Calculations on TaNb5Te6 (P-62m) with r²SCAN yield a formation enthalpy of -0.14 eV/atom.
Calculations on tetragonal Ru2YP2 (I4/mmm) with MACE-MPA-0 (machine-learned potential) yield a formation enthalpy of -1.04 eV/atom.
Calculations on rhombohedral ZnNa3F6 (R3) with r²SCAN yield a formation enthalpy of -2.55 eV/atom.
With PBEsol, we obtain for trigonal VHf2SSe5 (P3m1) (remark: doubtful: it includes the strain energy of another functional's geometry) a formation enthalpy of -1.15 eV/atom.
Calculations on tetragonal Cu2TiGe (P4/mmm) with r2SCAN+rVV10 yield a formation enthalpy of -0.27 eV/atom.
Calculations on rhombohedral ZnRh2Ba2 (R-3m) with SevenNet-0 (machine-learned potential) (remark: doubtful: it relaxed to a cell whose proportions differ from the given one's by over 8%) yield a formation enthalpy of -0.45 eV/atom.
Calculations on tetragonal PtRh2LaB (P4/mmm) with PET-OMat-S (machine-learned potential) yield a formation enthalpy of -0.75 eV/atom.
With optB88-vdW, we obtain for tetragonal PtMgCaGe2 (I-4m2) a formation enthalpy of -0.68 eV/atom.